1. K3Si(NO3)F6 in P6_3/mmc, no. 194: r2SCAN optical dielectric constant calculated with r2SCAN 2.08
2. CaMgF4 in P21/c: r2SCAN optical dielectric constant calculated with r2SCAN 2.07
3. Zn2Ta2O7 in C2/m, no. 12: r2SCAN optical dielectric constant calculated with r2SCAN 3.82
4. kyanite (Al2SiO5) in P-1, no. 2: r2SCAN optical dielectric constant calculated with r2SCAN 2.92
5. Pd4Te3Cl4 in P-1, no. 2: r2SCAN optical dielectric constant calculated with r2SCAN 9.57
6. orthorhombic MgSiN2 in Pna2_1, no. 33: r2SCAN optical dielectric constant calculated with r2SCAN 4.07
7. Tl2Ag2GeTe4 in Fmm2, no. 42: r2SCAN optical dielectric constant calculated with r2SCAN 13.60
8. TlBF4 in Pnma, no. 62: r2SCAN optical dielectric constant calculated with r2SCAN 2.36